DFT results

We ran LAK ΔSCF on r2SCAN geometries on an In atom (neighbours O at 2.11, 2.12, 2.12, 2.14 and 2.29 Å; nearest metal Zn at 2.93 Å) in a-InGaZnO4 at a low density of 5.24 g/cm³ (melt-quench model no. 1, without defects) (remark: not checked against measurements; a learned potential made the glass) and found that its In 3d BE shift vs. mean In BE of the defect-free film is -0.03 eV.
When a substitutional vanadium impurity at the Si site in quartz (O2Si) (space group P3221, trigonal) (charge +1, atom: O with 1 Si at 1.68 Å and 1 V at 1.70 Å, 1.7 Å from the defect) is calculated with PBEsol ΔSCF on r2SCAN geometries (remark: such values missed their lab check), the binding-energy shift of the O 1s photoemission peak from its position in the defect-free material is 0.94 eV.
We ran transition-state theory on HSE06-D3(BJ)//r2SCAN+rVV10 on the reaction C5H9O2* + H2 → tBuCOOH + H* at a full inhibitor layer of pivalic acid (bound by tBuCOOH + NH2* → C5H9O2* + NH3; 3.4 per nm²) on NH2/NH-terminated amorphous Si3N4 (4.3 NH2/nm², 4.3 NH/nm²) (supercell area 1.16 nm², p_gas = 10 Pa) (remark: r2SCAN+rVV10 missed its lab check on layers' densities and losses; its edge-sharing tetrahedra may be unusually reactive; one patch of a glass that a learned potential made; the slab has a lower form) and found that its Arrhenius activation energy for desorption of the gaseous product at 250 °C is 0.88 eV and its log10 of the desorption rate constant of the gaseous product in s⁻¹ at 250 °C is 8.7.
When the aqueous cleavage of the Si-H bond of Si(SiH3)3-H (a cluster model of silicon) by HF with H3O⁺ (3 extra explicit H2O, [preassociated etchant] = 1 M, direct route, no adduct) is calculated with LC-ωPBE-D3(BJ)/SMD//B3LYP-D4 (remark: this method missed its lab check), the ΔG(separated reactants → reactant complex) at 25 °C is 31.5 kJ/mol, the ΔG_TS relative to the free reactants at 25 °C (Si–F formed, Si–H broken, 3 H transferred) is 117.4 kJ/mol and the Gibbs free energy change from the separated reactants to the product complex at 25 °C is -12.3 kJ/mol.
We ran PBEsol + Boltzmann transport with a constant relaxation time on Sc4Ru7Ge6 (scandium ruthenium germanide) (space group Im-3m, cubic) (r2SCAN-relaxed structure) (remark: the same calculation in r2SCAN missed its lab check on Hall coefficients for a constant mean free path; the mean Hall coefficient's sign depends on the scattering that is assumed) and found that its ordinary Hall effect (OHE) coefficient at 295 K (weak field, negative for electrons) is -4.22 ×10⁻¹⁰ m³/C.
We ran ωB97X-D3(BJ) on the product complex of the gas-phase protolysis Ni(CH2CHCH2)Cp + CH3OH → Ni(CH2CHCH2)(CH3O) + CpH (singlet state) and found that its d(H–C) for the bond formed by the reaction is 1.10 angstrom and its H-C MBO (bond formed on reaction) is 0.91.
We ran r2SCAN+rVV10 on one CO molecule in hydrogenated amorphous silicon carbonitride (a-SiCN:H, 21 at.% H, Si46N32C26H28 cell) (TS, one cell's bottleneck, 11 Si/7 C/4 N ring, center 1.87 Å from nearest pristine-glass atom, min. contact 2.07 Å (O–H)) (remark: the glass is a bond-switching model; for the intact gas, which may also react with the glass) and found that its atoms-in-molecules (AIM) net molecular charge is -0.07 e, its molecular bond length is 1.141 angstrom, its maximum host-atom displacement is 0.59 angstrom and its strain energy of the glass network is 0.30 eV.
When the band of the bend of SiH bonded to three Si (4 modes per cell) at the reacting site before the step H* + H* → H2(g) (at the two atoms of one dimer (Si-H and Si-H)) on 2×1 Si(001) surface (clean except at the reaction site) (lateral cell size 2.4 nm²) is calculated with rev-vdW-DF2, the harmonic freq. (intensity-weighted avg.) is 598 cm-1.
We ran HSE06 on r2SCAN geometries on an O vacancy (charge +1; the missing O was bonded to 3 Ga; nearest metals Ga at 1.5 Å, Ga at 1.8 Å, Ga at 2.3 Å, Ga at 3.2 Å and Ga at 3.3 Å) in amorphous Ga2O3 (remark: not checked against measurements; a learned potential made the glass; this form is never the stable one in HSE06) and found that its rms width of the whole ESR spectrum from In, Ga and H hyperfine coupling is 54.8 mT, its rms width of the whole ESR spectrum from In, Ga and H hyperfine coupling with the dominant nucleus omitted is 30.2 mT and its participation ratio (PR) of the spin density as a fraction of a roughly 180-atom cell is 0.038.
We ran B2GP-PLYP-D3(BJ)//ωB97X-D3(BJ) on dissociative ionization of gaseous ZrF4 into ZrF3 + F⁺ + 2 e⁻ by electron impact (remark: not checked against measurements) and found that its thermochemical reaction threshold ΔE(0 K) is 24.08 eV.
When Ti(N(CH3)2)2 adsorbed on Al-terminated Al3Ti(110) is calculated with rev-vdW-DF2, the shortest titanium-titanium bond from adsorbate to surface is 2.60 angstrom, the shortest interfacial Ti–Al bond, adsorbate Ti to surface Al is 2.83 angstrom, the shortest interfacial N–Al bond, adsorbate N to surface Al is 2.02 angstrom, the internal Ti-N bond length of the adsorbate is 2.10 angstrom and the internal C-N bond length of the adsorbate is 1.48 angstrom.
When the etch step *MoO2Cl + *Cl → MoO2Cl2(g) (the Mo is an adatom, and takes Cl from the terrace) on Mo(110) with a terrace Cl density of 5.4 per nm² (lateral cell area of 1.12 nm²) is calculated with rev-vdW-DF2//r2SCAN+rVV10 (remark: not checked against measurements; the initial surface has a lower form), the reaction energy to the separated products is 4.16 eV and the ΔE to the adsorbed final state, prior to desorption is -0.25 eV.
When the reaction SiH4(g) → SiH3* + H* (dissociative adsorption; SiH3 goes to the As atom and H to the Ga atom) at a threefold atom at the trench's edge and the dimer atom that it bears (bare Ga and bare As) on clean GaAs(001) with the β2(2×4) reconstruction (2.55 nm² slab cell) is calculated with ωB97M-V//r2SCAN+rVV10 (remark: r2SCAN+rVV10 missed its lab check on barriers), the E_a from the adsorbed state is 1.24 eV, the E_TS − E(separated reactants) is 0.85 eV, the barrier for the reverse reaction is 1.62 eV and the energetic span of the reaction path (largest rise from any state to a later one) is 1.24 eV.
We ran ωB97X-D3(BJ) on gaseous SeOF2⁺ (doublet, cation of: difluorooxoselenium) and found that its Hirshfeld charge on Se is 0.97 e, its Hirshfeld charge on O is 0.06 e, its Hirshfeld partial charge on each fluorine atom is -0.01 e, its net Hirshfeld spin population at the Se site is 0.06, its net Hirshfeld spin population at the O site is 0.89 and its unpaired spin population on each fluorine from Hirshfeld analysis is 0.03.
We ran r2SCAN meta-GGA on interstitial B at the Σ9 (221)[1-10] symmetric tilt grain boundary in CsCl-type RuAl (one solute atom per 0.80 nm²) (remark: not checked against measurements) and found that its solute-induced change in the work of separation per solute atom in the Rice-Wang model, lowest-energy site on either fracture surface (negative = embrittling) is 0.21 eV, its change in the Griffith work of interfacial separation due to the solute (most stable site on either fracture surface) is 0.04 J m-2 and its surface segregation energy from an interstitial site in bulk RuAl, solute at its most stable site on either fracture surface (negative if bound) is -1.57 eV.
We ran r2SCAN+rVV10 on an unsupported 6-cation-layer (001) slab cleaved from ferroelectric o-HfO2 (Pca21) (26 Å² surface cell, each face with 1 O replaced at 2 F per O, polar along [001], faces identified by polarization as cut) (remark: not checked against measurements; the film left that phase as it relaxed, and what it became depends on the search) and found that its average bond distance in metal layer 1 counting from the positively polarised surface is 2.072 angstrom, its average bond distance in metal layer 2 counting from the positively polarised surface is 2.126 angstrom, its average bond distance in metal layer 3 counting from the positively polarised surface is 2.124 angstrom, its average bond distance in metal layer 4 counting from the positively polarised surface is 2.123 angstrom, its average bond distance in metal layer 5 counting from the positively polarised surface is 2.122 angstrom and its average bond distance in metal layer 6 counting from the positively polarised surface is 2.081 angstrom.
When an O atom (bonded to 3 In and 1 Ga; 3.70 Å from the defect) at an O vacancy (charge 0; the missing O was bonded to 2 In and 2 Zn; nearest metals In at 2.1 Å, Zn at 2.1 Å, Zn at 2.6 Å, In at 3.2 Å and In at 3.5 Å) in amorphous In-Ga-Zn-O (In:Ga:Zn = 4:2:3) is calculated with HSE06 on r2SCAN geometries (remark: such values missed their lab check; a learned potential made the glass; it may ionize in a larger cell; includes a lasting rearrangement of the glass; the sign means little, as η is near 1), the oxygen-17 quadrupolar coupling C_Q is -2.29 MHz.
When the reaction Hf(MeCp)2Me(OMe) → C14H19HfO* + H* (by C-H scission; Hf(MeCp)2Me(OMe) = methoxo(methyl)bis(methylcyclopentadienyl)hafnium) at a full inhibitor layer of ethanol (bound by EtOH → C2H5O* + ½ H2; 5.7 per nm²) on bare Ru(0001) (1.57 nm² cell) is calculated with r2SCAN+rVV10 (remark: not checked against measurements), the energy change of reaction from isolated reactants to adsorbed products is 0.55 eV.
We ran HSE06 on r2SCAN+rVV10 geometries on Gd–Ce co-doped polar o-phase ZrO2 (Pca2_1) with Gd on 6.25% and Ce on 3.12% of cation sites, compensated by vacancies on 1.56% of O sites (no applied stress, Zr29Gd2CeO63 quasirandom supercell (one configuration), homogeneous reversal via polar-spacer layer interchange) (remark: not checked against measurements) and found that its ferroelectric switching barrier is 30.2 meV per formula unit.
When an unsupported Ø 0.8 nm nanowire with [110] axial orientation, made of W (space group Im-3m, cubic) (14 atoms per unit cell, T = 300 K, transport along the wire axis) is calculated with PBEsol + non-self-consistent spin-orbit coupling on rescaled r2SCAN geometries (remark: not checked against measurements; functionals differ widely on its moments; the k-mesh may miscount a channel), the conductance in the ballistic limit is 3.86 G₀, the ballistic Landauer conductance per cross-sectional area G/A is 0.606 ×10¹⁵ S/m², the ballistic conductance per unit area relative to bulk is 0.736 and the conductivity relative to bulk at the same constant relaxation time is 0.174.
We ran HSE06 on r2SCAN+rVV10 geometries on a free-standing (100) film of 6 cation layers cut from brookite (Pbca) TiO2 (indexed on a 9.2 × 5.4 × 5.1 Å cell, with 1 × (O replaced by NH) on each face per 28 Å² cell) (remark: not checked against measurements) and found that its γ_surf (mean of both faces, relative to the crystal and free NH3 and H2O at 0 K) is 1.63 J m-2 and its ΔE_rxn of the bare slab with NH3, evolving H2O, per O exchanged for NH (negative if exothermic) is 1.121 eV.
When the chlorine-on-oxygen substitutional defect in amorphous indium-gallium-zinc oxide (In:Ga:Zn molar ratio of 2:1:1) (O site with initial bond lengths O–Ga 1.86 and 1.88 Å, O–Zn 2.10 Å, O–In 2.14 Å, Fermi level at the CBM, chemical potentials from ½Cl2 and ½O2) is calculated with HSE06 hybrid DFT (remark: a learned potential made the glass; not checked against measurements; one site in one model), the E_form, charge state +1 is 2.74 eV and the E_form, charge state -1 is 5.41 eV.
We ran HISS on one added water molecule (whole or as two hydroxyls) in amorphous In-Zn oxide (In:Zn = 1:5) (at a site beside a void where it rests at charge 0 as two hydroxyls, with O bonded to Zn at 1.98 Å, Zn at 2.01 Å, In at 2.25 Å, and O bonded to Zn at 1.98 Å, In at 2.24 Å) (remark: a learned potential made the glass; not checked against measurements, and a related check on crystals missed; one site in one model) and found that its E_2OH − E_molecule is -0.91 eV.
When perovskite SrTiO3 with 2 Ga substituting for Ti and 1 O vacancy per 4 formula units (lowest arrangement found, stress-free, space group Amm2) is calculated with HSE06 on r2SCAN+rVV10 geometries (remark: not checked against measurements), the theoretical band gap is 4.52 eV.